First-principles data

Within r2SCAN+rVV10, NaBiS2 (space group Fd-3m, cubic) is found to have a bulk modulus B of 49 GPa.